Simulation summary

With transition-state theory on PBEsol with r2SCAN+rVV10's prefactor, we obtain for one Au adatom at the triangular-microfaceted B step of the Ag(111) surface (remark: the same calculation in r2SCAN+rVV10 missed its lab check on barriers) a hopping rate per path along the step edge, at its foot, at 25 °C of 43000 s⁻¹, a hopping rate per path along the step edge, at its foot, at 100 °C of 1.4e+06 s⁻¹, a hopping rate per path along the step edge, at its foot, at 250 °C of 7.3e+07 s⁻¹ and a hopping rate per path along the step edge, at its foot, at 400 °C of 6.6e+08 s⁻¹.
Calculations on an isolated Pt adatom at a close-packed step edge of Ta(110) with transition-state theory on r2SCAN+rVV10 with PBEsol's prefactor (remark: this method missed its lab check on barriers; the slab's magnetism may be an artefact) yield a hopping rate per path along the step edge, at its foot, at 25 °C of 35 s⁻¹, a hopping rate per path along the step edge, at its foot, at 100 °C of 4900 s⁻¹, a hopping rate per path along the step edge, at its foot, at 250 °C of 1.4e+06 s⁻¹ and a hopping rate per path along the step edge, at its foot, at 400 °C of 3.1e+07 s⁻¹.